Simulation summary

When the fcc Au bicrystal boundary of Σ3 asymmetric tilt type, (22-1)∥(001), tilt axis [1-10] is calculated with DFT-r2SCAN, the minimum Au-Au distance is 2.80 Å.